## Al$_2$O$_3$, Al PKA, structure: corundum, PKA coordination: 6 O, cell: 190 atoms, temperature: 0 K, recoil angle to [0001]: ~3°, angle from head-on to a bonded neighbor: 46°, impact parameter: 0.1 Å (Al atom 2.6 Å ahead), recoil energy: 27.1 eV, one trajectory
r2SCAN molecular dynamics results
kinetic energy of the struck atom (at 3.23 fs): 24.67 eV
kinetic energy of the struck atom (at 4.86 fs): 21.34 eV
kinetic energy of the struck atom (at 7.41 fs): 14.03 eV
kinetic energy of the struck atom (at 11.43 fs): 3.55 eV
kinetic energy of the struck atom (at 16.98 fs): 0.04 eV
kinetic energy of the struck atom (at 23.99 fs): 0.83 eV

## Si$_3$N$_4$, N PKA, β-Si$_3$N$_4$, 182-atom supercell, T = 0 K, single 56.3 eV recoil event, site not on a 3-fold axis, coordinated by 3 Si, initial velocity along [-0.03 -0.1 0.13 1], 60° from the vector to a bonded atom, Si lying 3.4 Å along and 0.3 Å off the recoil line
r2SCAN molecular dynamics results
kinetic energy of the struck atom (at 293.67 fs): 0.15 eV